compound & symmetry & method & result \\
\hline
C10H13BiI2O2 & C2/c & r²SCAN+rVV10 & number of electrons in occupied 1s states per H atom 0.7; normalized first moment of the occupied H 1s projected density of states about the VBM -5.58 eV; number of electrons in occupied 2p states per C atom 2.8; normalized first moment of the occupied C 2p projected density of states about the VBM -5.03 eV; number of electrons in occupied 6s states per Bi atom 1.9; normalized first moment of the occupied Bi 6s projected density of states about the VBM -9.59 eV \\
CaAu3Sb & P21/c & DFT-r2SCAN & number of electrons in occupied 5d states per Au atom 9.8; barycentre of the filled part of the Au 5d band referenced to the Fermi energy -4.46 eV; number of electrons in occupied 5s states per Sb atom 1.8; barycentre of the filled part of the Sb 5s band referenced to the Fermi energy -9.49 eV; number of electrons in occupied 5p states per Sb atom 3.9; barycentre of the filled part of the Sb 5p band referenced to the Fermi energy -3.23 eV \\
HgCrIO6 & P312 & DFT-r2SCAN & number of electrons in occupied 2p states per O atom 4.9; normalized first moment of the occupied O 2p projected density of states about the VBM -3.77 eV \\
La2TiIr3P4 & P-4m2 & DFT-r2SCAN & number of electrons in occupied 5d states per La atom 2.3; barycentre of the filled part of the La 5d band referenced to the Fermi energy -3.25 eV; number of electrons in occupied 4f states per La atom 0.2; barycentre of the filled part of the La 4f band referenced to the Fermi energy -2.08 eV; number of electrons in occupied 3d states per Ti atom 2.9; barycentre of the filled part of the Ti 3d band referenced to the Fermi energy -2.14 eV \\